Computed values

compound & symmetry & method & states at the Fermi level [per eV per atom] \\
\hline
Ca8ZnAl2 & C2/m & DFT-r2SCAN & 0.27 \\